Calculated properties

Sc3GaAl4N8 (space group Cm, monoclinic), Ti-on-Sc substitution (Ti_{Sc}) (site 1 of 3), 1 in every 6 substituted / vdW-DF-cx (remark: doubtful: it includes the strain energy of another functional's geometry) / substitution energy: 1.4 eV
Sr3TiO5 (space group I4/mcm, tetragonal), Rb-on-Sr substitution (Rb_{Sr}) (10-fold site), 1 in every 12 substituted / r2SCAN+D3(BJ)-ATM / net spin moment of the cell: 1 μB / largest spin moment on one atom: 0.270 μB
K3NbSe2Te2(110) slab (space group Fmm2, orthorhombic), 16.2 Å thick layer / DFT (PBEsol) / ionization potential: 5.1 eV
MgLaY (space group I4mm, tetragonal) / PET-MAD-S 1.6 (machine-learned potential) / volume: 32 Å³ per atom
CoPdP(100) slab (space group P4/nmm, tetragonal), 5.3 Å thick layer / DFT-LDA / work function: 5.2 eV
Sr2MgGa7 (space group P-4m2, tetragonal), neutral Ga vacancy defect (Vac_{Ga}) (site 4 of 5), 30-site supercell, all Δμ = 0 relative to the elemental phases / r2SCAN meta-GGA / formation energy: 1.3 eV
Mg2AgGa8 (space group Cmmm, orthorhombic), Sn-on-Ga substitution (Sn_{Ga}) (site 3 of 3), 1 in every 24 substituted / r2SCAN+D3(BJ) (remark: doubtful: it includes the strain energy of another functional's geometry) / substitution energy: 0.3 eV
Pd4Au3Sn2(100) slab (space group C2/m, monoclinic), 8.4 Å thick layer / DFT (PBEsol) / theoretical band gap: 0.0 eV